{"compound": "hydroxylated monoclinic HfO2(-111), with 2.3 terminal OH and 2.3 bridging OH per nm²", "system": "surface Hf atom (bonded to 6 O, and to F of the adsorbate; 1.7 Å below the adsorbate-free surface's top heavy atom; one of 2 alike) beside reacted ClF3 (split into ClF2 (on Hf) and F (on Hf)), coverage 0.76 per nm²", "method": "r²SCAN ΔSCF on r²SCAN+rVV10 geometries", "remark": "its lab check passed, but had no case like this; other products may be lower; less sure for a transition metal in a compound", "core-level Hf 4f7/2 binding-energy shift (relative to the substrate's own line) [eV]": 0.18, "initial-state part of the Hf 4f7/2 shift (relative to the substrate's own line) [eV]": 0.04, "final-state (screening) part of the Hf 4f7/2 shift (relative to the substrate's own line) [eV]": 0.14}
{"compound": "amorphous Al3O3N network", "system": "one He atom, at the migration bottleneck of one glass model, inside a ring with 5 Al, 1 N and 4 O members, centred 1.67 Å from the nearest atom before gas insertion, tightest contact 2.00 Å from guest He to host O", "method": "r²SCAN+rVV10", "remark": "not checked against measurements; a learned potential made the glass", "barrier to permeation (highest point of the easiest path through the glass, relative to the free gas) [eV]": 1.73, "barrier to diffusion (highest point of the easiest path through the glass, relative to the lowest site) [eV]": 1.64, "zero-point correction to the barrier to permeation [eV]": 0.09}
{"compound": "Si substituting for Al at the (101)[010] symmetric tilt grain boundary in θ-CuAl2", "system": "1.08 solute atoms per nm²", "method": "r²SCAN", "remark": "a lower structure of the clean boundary exists", "shortest Si-Cu distance [Å]": 2.47, "shortest Si-Al distance [Å]": 2.53, "expansion normal to the boundary, relative to the clean one [Å]": -0.02}
{"compound": "Be/Ge co-substituted wurtzite AlN with cation-site fractions of 25% Be and 25% Ge", "system": "cell and ions relaxed to zero stress, single Al24Be12Ge12N48 SQS cell", "method": "PBEsol", "longitudinal sound speed along c at open circuit [km/s]": 9.84}
{"compound": "P42/nmc-phase HfO2 with 12.5% Al and 6.25% Ce cation substitution, compensated by vacancies on 3.12% of the O sites", "system": "cell and ions relaxed to zero stress, single Hf26Al4Ce2O62 SQS cell", "method": "r²SCAN+rVV10", "remark": "the tetragonal cell is distorted, and is tetragonal only on average", "mean Bader charge of Al [e]": 2.58, "mean Bader charge of Hf [e]": 2.73, "mean Bader charge of Ce [e]": 2.42, "mean Bader charge of O [e]": -1.39}
{"compound": "AlMe2Cl adsorbed on hydroxylated monoclinic ZrO2(-111), with 2.3 terminal OH, 2.3 bridging OH and 2.3 H2O per nm²", "system": "undissociated, 0.75 molecules/nm²", "method": "RPBE-D3//r²SCAN+rVV10", "remark": "not checked against measurements; a bond of the surface opens", "adsorption energy (against half a free [AlMe2Cl]2 molecule) [eV]": -1.26}
{"compound": "AlHMe2 adsorbed on Si0.5Ge0.5(100)-(2×1), with one H on each dimer atom", "system": "undissociated, 0.82 molecules/nm²", "method": "HSE06-D3//r²SCAN+rVV10", "remark": "not checked against measurements; one random arrangement of the alloy; counts from the monomer, though the vapour can be largely dimers", "adsorption energy (negative if bound) [eV]": -0.91}
{"compound": "F on O's site in amorphous InGaZnO4 of low density (4.75 g/cm³)", "system": "at an O site originally bonded to Ga at 1.88 Å, Zn at 2.01 Å, In at 2.26 Å, In at 2.45 Å", "method": "HSE06", "remark": "a learned potential made the glass; not checked against measurements; one site in one model", "reaction energy of filling the O vacancy (negative if favourable) (from ½F2, charge 0 when empty and +1 when filled, Fermi level at the conduction band minimum) [eV]": -4.57, "reaction energy of filling the O vacancy (negative if favourable) (from ½F2, charge +2 when empty and +1 when filled, Fermi level at the conduction band minimum) [eV]": -4.71}
{"compound": "amorphous SiO2 surface carrying 4.1 × 10¹⁴ OH/cm²", "system": "band of the antisymmetric C-H stretch of CH2 bonded to two C (mixed with the antisymmetric C-H stretch of CH2 bonded to C and Si; one mode per cell) at the reacting site after the step O-H* + Si(nPr)Cl3 → O-Si(nPr)Cl2* + HCl, 1.5 nm² per periodic cell", "method": "PBEsol", "remark": "one small patch, and a learned potential made the glass; the product may have lower forms", "mean length of the stretching bonds [Å]": 1.106}
{"compound": "wurtzite AlN", "space_group": "P63mc", "system": "P on Al's site, charge -2, P relaxed off the site, no free-carrier scattering, 1e20 defects/cm³, averaged over directions", "method": "HSE06 (partly with r²SCAN force constants) + T-matrix and Boltzmann transport", "remark": "the same calculation in r2SCAN missed its lab check on dopants that give free carriers; the defect's scattering is probably a little low", "lattice thermal conductivity at 200 K [W/(m K)]": 129, "lattice thermal conductivity at 400 K [W/(m K)]": 81.0, "lattice thermal conductivity at 600 K [W/(m K)]": 62.0}
{"compound": "reaction H2O* + I* → HI* + OH* on Ni-terminated δ-Ni2Si(100) (axes b < a < c)", "method": "harmonic transition-state theory on optB88-vdW//rev-vdW-DF2", "remark": "the same calculation in rev-vdW-DF2 missed its lab check on barriers", "log10 of the forward rate constant in s⁻¹ (200 °C, per site at unit coverages)": 0.0, "log10 of the forward rate constant in s⁻¹ (300 °C, per site at unit coverages)": 2.0, "log10 of the forward rate constant in s⁻¹ (400 °C, per site at unit coverages)": 3.4, "log10 of the backward rate constant in s⁻¹ (300 °C, per site at unit coverages)": 11.9}
{"compound": "gaseous TaF3Cl⁻", "system": "anion of: chlorotrifluorotantalum", "method": "ωB97M-V//ωB97X-D3(BJ)", "ground-state spin multiplicity": 1}
{"compound": "SiOH/Mo3Si(110) (Si-terminated)", "method": "optB88-vdW//rev-vdW-DF2", "remark": "the same calculation in rev-vdW-DF2 missed its lab check", "formation energy (against H2O(g), SiH4(g) and H2(g)) [eV]": -1.30}
{"compound": "wurtzite ZnO with Mg on 25% of the cation sites, with the dopants filling adjacent basal planes in turn", "system": "stress-free, Zn36Mg12O48 cell, uniform polarization reversal through the layered hexagonal structure", "method": "r²SCAN+rVV10", "remark": "not checked against measurements", "switching barrier [meV per formula unit]": 64.3, "energy of the reversed state relative to the start, with the dopants left in place [meV per formula unit]": 0.0}
{"compound": "180° domain wall on the (10-10) plane in wurtzite Al0.750In0.250N", "system": "zigzag-type IDB*, one random solid-solution snapshot, N = 216 sites", "method": "PBEsol on r²SCAN+rVV10 geometries", "remark": "not checked against measurements", "wall energy [mJ/m²]": 233, "mean barrier for the wall to move one step, held flat [mJ/m²]": 513}
{"compound": "gallium(III) arsenide", "space_group": "F-43m", "system": "Shockley partial with its Burgers vector at 30° to the dislocation line, Burgers vector 1/6⟨112⟩, line along ⟨110⟩, glide plane (111), core structure: glide set, with its core atoms paired along the line, dipole array with cores 19 Å apart", "method": "r²SCAN", "remark": "not checked against measurements", "shortest Ga-As bond (at the Ga core) [Å]": 2.41, "longest Ga-As bond (at the Ga core) [Å]": 2.56, "Ga-Ga bond length (at the Ga core) [Å]": 2.48}